MACE-MPA-0+D3(BJ) (machine-learned potential) gives a neutral Li interstitial in InGaS2 (P-6m2) (32-atom cell, from the pure elements) a defect formation enthalpy ΔH$_f$ of -1.7 eV.

DFT (PBE) gives a neutral Mo vacancy (site 1 of 2) in hexagonal tungsten molybdenum nitride WMo$_3$N$_4$ (P$\bar{6}$m2, no. 187) (32-atom cell, from the pure elements) a defect formation enthalpy ΔH$_f$ of 0.8 eV.

revTPSS gives a neutral B interstitial in FeAl6 (Cmcm) (28-atom cell, Al-rich) (remark: doubtful: it includes the strain energy of another functional's geometry) a defect formation enthalpy ΔH$_f$ of 1.4 eV.

DFT (PBEsol) predicts that a neutral Cd vacancy in monoclinic H$_2$CdGeO$_4$ (Pm, no. 6) (32-atom cell, from the pure elements) has a defect formation enthalpy ΔH$_f$ of 4.5 eV.

PET-OMAD-S (machine-learned potential) predicts that neutral interstitial H in β-Ga$_2$Se$_3$ (30-atom cell, Se-rich) has a defect formation enthalpy ΔH$_f$ of 0.2 eV.

MACE-MPA-0 (machine-learned potential) gives a neutral Al vacancy (next to 8 Al, 3 Mo and 1 Ti) in monoclinic Ti-Mo-Al compound TiMoAl$_6$ (C2/m, no. 12) (24-atom cell, from the pure elements) a defect formation enthalpy ΔH$_f$ of 1.6 eV.

DFT (PBEsol) predicts that neutral interstitial H in cubic Sr-Pt compound SrPt$_2$ (Fd$\bar{3}$m, no. 227) (24-atom cell, Pt-rich) (remark: doubtful: it includes the strain energy of another functional's geometry) has a defect formation enthalpy ΔH$_f$ of 0.0 eV.

WC predicts that a neutral P vacancy in rhombohedral In$_3$AlP$_3$As (R3m, no. 160) (32-atom cell, from the pure elements) (remark: doubtful: it includes the strain energy of another functional's geometry) has a defect formation enthalpy ΔH$_f$ of 2.9 eV.

DFT-LDA predicts that a neutral Al vacancy in β-Mn-type Mo$_3$Al$_2$C (24-atom cell, from the pure elements) (remark: doubtful: it includes the strain energy of another functional's geometry) has a defect formation enthalpy ΔH$_f$ of 1.1 eV.

DFT (PBEsol) predicts that a neutral Nb vacancy in TiNbC2 (R-3m) (28-atom cell, from the pure elements) has a defect formation enthalpy ΔH$_f$ of 6.7 eV.

DFT (PBE) predicts that a neutral Nb vacancy in tetragonal Ta-Nb-Al compound TaNbAl$_6$ (P4/mmm, no. 123) (32-atom cell, from the pure elements) has a defect formation enthalpy ΔH$_f$ of 2.5 eV.

DFT (PBE) gives a neutral native O interstitial in α-Ga$_4$GeO$_8$ (26-atom cell, from the pure elements) a defect formation enthalpy ΔH$_f$ of 2.2 eV.

r²SCAN+rVV10 gives a neutral native Sb interstitial in trigonal Ge$_2$SbAsTe$_5$ (P3m1, no. 156) (36-atom cell, from the pure elements) (remark: doubtful: it includes the strain energy of another functional's geometry) a defect formation enthalpy ΔH$_f$ of 1.4 eV.

r2SCAN meta-GGA predicts that a neutral Nb vacancy in Nb$_2$AlC MAX phase (32-atom cell, from the pure elements) has a defect formation enthalpy ΔH$_f$ of 4.1 eV.

DFT (PBE) predicts that a neutral Nb-on-Ta antisite in TaNb3C4 (Pm-3m) (32-atom cell, from the pure elements) (remark: doubtful: it includes the strain energy of another functional's geometry) has a defect formation enthalpy ΔH$_f$ of 0.1 eV.

DFT-LDA gives a neutral Hf vacancy (site 2 of 2) in monoclinic hafnium zirconium sulfide Hf$_3$ZrS$_8$ (C2/m, no. 12) (24-atom cell, from the pure elements) (remark: doubtful: it includes the strain energy of another functional's geometry) a defect formation enthalpy ΔH$_f$ of 9.3 eV.

DFT (PBEsol) gives a neutral Ru vacancy in LaRu2Si2 (I4/mmm) (25-atom cell, from the pure elements) a defect formation enthalpy ΔH$_f$ of 2.6 eV.

DFT (PBEsol) gives a neutral Ni-on-Al antisite defect in hexagonal Y-Ni-Al compound YNiAl (P$\bar{6}$2m, no. 189) (27-atom cell, from the pure elements) a defect formation enthalpy ΔH$_f$ of 0.9 eV.

PBE+D3(BJ) predicts that a neutral native Se interstitial in monoclinic SnSiS$_2$Se$_2$ (Pm, no. 6) (24-atom cell, from the pure elements) has a defect formation enthalpy ΔH$_f$ of 1.0 eV.

r2SCAN meta-GGA predicts that a neutral Ti vacancy (next to 8 Al, 2 Ta and 2 Ti) in monoclinic Ti-Ta-Al compound TiTaAl$_2$ (C2/m, no. 12) (36-atom cell, from the pure elements) has a defect formation enthalpy ΔH$_f$ of 2.4 eV.

PW91 gives the neutral point defect Va_Ga in Al2GaInO6 (R3, rhombohedral) (40-atom cell, μ_i = μ_i(pure element)) (remark: doubtful: it includes the strain energy of another functional's geometry) a defect formation enthalpy ΔH$_f$ of 8.5 eV.

SevenNet-l3i5 (machine-learned potential) gives a neutral In-on-Ga antisite defect (site 1 of 2) in monoclinic indium gallium telluride InGaTe$_2$ (P2/m, no. 10) (24-atom cell, from the pure elements) a defect formation enthalpy ΔH$_f$ of -0.2 eV.

r2SCAN meta-GGA predicts that a neutral S vacancy (site 2 of 2) in Mg2SnS3 (Immm) (30-atom cell, from the pure elements) has a defect formation enthalpy ΔH$_f$ of 3.4 eV.

r²SCAN+D3(BJ) predicts that neutral interstitial H in rhombohedral gallium phosphide GaP (R$\bar{3}$m, no. 166) (28-atom cell, Ga-rich) (remark: doubtful: it includes the strain energy of another functional's geometry) has a defect formation enthalpy ΔH$_f$ of 1.7 eV.